Calculated properties

MoO3 (P213, #198)
functional: r2SCAN meta-GGA
formation energy: -2.04 eV atom⁻¹
observed: MoO3 (Pnma): formation enthalpy = -756.1 kJ/mol (298 K)

YCaSbTe (P4/mmm, #123)
functional: r2SCAN+rVV10
rigidity modulus: 35 GPa
elastic modulus: 86 GPa

Zr4ScTe4 (I4/m, #87)
functional: a learned potential, on a structure that the potential relaxed and DFT didn't
V_MLIP (MLIP-relaxed geometry, not DFT-relaxed): 24.60 Å³/atom
energy of formation ΔE_f from a machine-learned interatomic potential at the geometry optimized with that potential rather than DFT: -0.942 eV atom⁻¹
machine-learned force field energy above the hull of competing phases (MLFF-optimised geometry, not optimised by DFT): 85 meV/atom

Al2YLuO6 (Pmn21, #31), neutral Lu vacancy, at the Lu-rich extreme
functional: r2SCAN meta-GGA
ΔE_f: 13.83 eV

AlInN2 (Pna21, #33)
functional: the study of doping limits (r2SCAN, against HSE06's band edges)
lowest Fermi level attainable by p-type doping, referenced to the VBM: 0.28 eV
E_C − E_F at the n-type doping limit: -1.33 eV

RbLiO2 (P21/c)
functional: r2SCAN meta-GGA
volume: 14.7 Å³/atom

MoK3O5 (P-3m1, #164)
functional: r2SCAN+U
bulk modulus: 27 GPa

TlGeVO5 (P31, #144)
functional: r2SCAN+rVV10
volume: 16.7 Å³/atom

V2Tc2CoSi (P-3m1)
functional: r2SCAN meta-GGA
ρ_calc: 8.36 g/cm3
energy relative to competing phases: 23 meV/atom
crystal binding energy relative to isolated atoms: 5.69 eV atom⁻¹
DOS at E_F: 0.32 per eV per atom

Hf2Te11 (Amm2, #38)
functional: r2SCAN+D4
formation energy: -0.45 eV atom⁻¹

CuAgI2 (I-42d, #122), (102) facet
functional: r2SCAN meta-GGA
surface energy per unit area: 0.11 J/m2

Ni2PtIrO8 (Cmmm)
functional: r2SCAN+U
remark: the magnetic order is undecided
highest magnetic moment on any atom: 1.59 Bohr magnetons
J_s: 0.37 T
modulus of the electron spin polarization P(E_F): 31 %
energy advantage of parallel spin alignment over the best alternative arrangement: 0.0 meV per magnetic atom

Mn2Ti2F15 (P21)
functional: r2SCAN+U+rVV10
volume: 14.8 Å³/atom

Au2Co2WTa2 (I4/mmm, #139), (001) facet
functional: r2SCAN meta-GGA
surface energy per unit area: 1.10 J/m2

AlMg3CuS5 (R3m, #160)
functional: r2SCAN meta-GGA
magnetic moment: 0.00 μ_B/atom

ZnCo4Zr (F-43m, #216)
functional: the study of a magnetic slab (r2SCAN)
theoretical bandgap E_g of the non-metallic spin channel at the surface: 0.00 eV